DFT results

| Crystal | Symmetry | System | Method | Result |
|---|---|---|---|---|
| Ag3Sb | Pmm2 | +3% shear strain between [001] and [010] | DFT (r2SCAN) | density of states within about 0.2 eV of the Fermi level 0.276 states/eV per atom; mean Fermi velocity 9.585 10⁵ m/s; energy relative to the unstrained cell 1.630 meV/atom; shear stress 0.854 GPa |
| HfWN₂ | P-6, No. 174 | (0001) in-plane biaxial strain of +2.4% | DFT (PBE) | density of states within about 0.4 eV of the Fermi level 0.171 states/eV per atom; mean in-plane stress, positive in tension 13.43 GPa |
| Ti₄CN₃ | Cmmm, No. 65 | -0.8% [001] uniaxial strain | DFT (PBE) | density of states within about 0.2 eV of the Fermi level 0.374 states/eV per atom; energy relative to the unstrained cell 0.932 meV/atom; uniaxial stress, positive in tension -3.663 GPa |
| CoCuNiSn | F-43m, No. 216 | - | DFT (PBEsol) | formation energy 0.03 eV per atom |